Simulation summary

With r²SCAN, we obtain for CaMgSe₂ (P4̄m2) a volume per atom of 30.5 Å³ per atom.
With DSH+SOC, we obtain for In₃Se₂SF₃ (R32) a theoretical lowest direct bandgap of 2.610 eV.